- clean Si(100)-p(2×2) with buckled dimers, one impact of a neutral 15 eV Ar atom, perpendicular impact on a slab at 0 K, lateral offsets of 1.79 Å from an uppermost Si and 0.84 Å from Si lying 1.4 Å below the top, depth positive below the highest host atom: r2SCAN molecular dynamics (remark: one trajectory, not a mean) slab KE at t = 204.1 fs 4.54 eV, slab KE at t = 288.1 fs 5.15 eV
- clean (111)-oriented platinum surface, one impact of a neutral 6.8 eV Xe atom, approach at 45° from perpendicular, extrapolated incoming path passing two first-layer Pt atoms at 1.72 and 1.99 Å, target temperature 0 K, depth increasing inward from the highest host atom: r2SCAN molecular dynamics (remark: one trajectory, not a mean) slab KE at t = 1.3 fs 0.00 eV, slab KE at t = 24 fs 0.00 eV, slab KE at t = 44.4 fs 0.00 eV, slab KE at t = 64.9 fs 0.00 eV, slab KE at t = 85.7 fs 0.01 eV, slab KE at t = 108.5 fs 0.36 eV
- bare W(100), one impact of a neutral 15 eV He atom, incident along the normal, on a line that passes 1.87 Å from W at the top and 1.94 Å from W at the top, slab at 0 K, depths below the host's highest atom, negative above it: r2SCAN molecular dynamics (remark: one trajectory, not a mean) slab KE at t = 79.4 fs 0.38 eV